Computed values

With r²SCAN, we obtain for W3Ti2Si2C7 (space group #160) (-1% [0001] uniaxial strain) a ⟨ε⊥⟩ of 0.331 %.
Calculations on Sn7SSe4Te2 (space group R-3m) with r²SCAN yield a formation energy of -0.36 eV/atom.
Calculations on TaMoN2 (space group #25) (Pmm2 ordering, 17% unlike pairs) with HSE06 yield an electronic DOS in a window of about ±0.4 eV centered on the Fermi energy of 0.287 states/eV per atom.
With BEEF-vdW, we obtain for C10H12As2O4 (space group #2) a formation energy of -0.24 eV/atom.
Calculations on Sc3Cu2Ag3 (space group #189) with SevenNet-l3i5 (machine-learned potential) yield a volume per atom of 18.6 Å³/atom.
With HSE06, we obtain for Ba2BO3Br (space group P321) a calculated band gap of 4.16 eV.
Calculations on C6H11NSe5 (space group #1) (P = 8 GPa) with rVV10 yield a volume per atom of 10.1 Å³/atom.
Calculations on Li2CdSiTe4 (space group I-42m) with HSE06 (remark: doubtful) yield a conduction-band effective mass of 0.18 m_0.